the Sb2Te2Se (0001) (R-3m)/Si2N2O (110) (Cmc2_1) heterointerface was studied in r2SCAN+rVV10 with HSE06 band edges, where its E_v(Sb2Te2Se) - E_v(Si2N2O) equals 1.83 eV and its E_c(Sb2Te2Se) - E_c(Si2N2O) equals -4.61 eV.
Within r2SCAN+rVV10 with HSE06 band edges, the MgS (100) (Fm-3m)/Gd2Ti2O7 (100) (Fd-3m) heterointerface (remark: 4f levels left out) is found to have an E_v(MgS) - E_v(Gd2Ti2O7) of 3.03 eV and an E_c(MgS) - E_c(Gd2Ti2O7) of 2.38 eV.
the BaTe (100) (Fm-3m)/Rb2Te (110) (Fm-3m) heterointerface, lattice match 2 was studied in r2SCAN+rVV10 with HSE06 band edges, where its E_v(BaTe) - E_v(Rb2Te) equals 0.00179 eV and its E_c(BaTe) - E_c(Rb2Te) equals -0.475 eV.
the CaTiO3 (010) (Pnma)/TiO2 (112) (I4_1/amd) heterointerface, lattice match 2 was studied in r2SCAN+rVV10 with HSE06 band edges, where its E_v(CaTiO3) - E_v(TiO2) equals 0.540 eV and its E_c(CaTiO3) - E_c(TiO2) equals 0.875 eV.